DFT results

Crystal & Symmetry & System & Functional & Remark & top zone-centre optical mode [cm^-1] \\
\hline
BaSr3O4 & Pm-3m & -1% biaxial strain in the (001) plane & SevenNet-0 (machine-learned potential) & without LO-TO splitting & 289 \\
InAl$_3$Sb$_2$P$_2$ & P3m1 & - & PET-OMat-S (machine-learned potential) & without LO-TO splitting & 416 \\